Simulation summary

W3MoS3Se5 (P3m1), +2% biaxial strain in the (0001) plane, other dimensions held / rVV10 / calculated electronic band gap 0.21 eV
As2 Br1 I1 Sr4 (R-3m) / r²SCAN / calculated electronic band gap 1.81 eV
AuF<sub>3</sub> (P6<sub>3</sub>22) / WC (remark: without LO-TO splitting) / ω<sub>max</sub>(Γ) 488 cm⁻¹
ScZrRuFe (F-43m) / MACE-MPA-0 (machine-learned potential) / V/N 16.5 Å³/atom
LuTaS<sub>4</sub> (P2/c) / HSE (remark: without LO-TO splitting) / ω<sub>max</sub>(Γ) 441 cm⁻¹
Ba<sub>4</sub>Sr<sub>6</sub>PdPt (C2/m) / SOGGA / N(E) within ~0.4 eV of E<sub>F</sub> 1.036 states/eV per atom
WMoSn (I4/mmm), pressure: 3 GPa / GGA-PBEsol (remark: without LO-TO splitting) / ω<sub>max</sub>(Γ) 260 cm⁻¹
Co<sub>9</sub>Ni<sub>2</sub>Ir (P-62m) / PBEsol+DMFT / largest paramagnetic-state d-shell local moment at long times 0.858 μ_B / largest unscreened (instantaneous) d-shell local moment 1.656 μ_B / quasiparticle mass enhancement 1/Z 2.075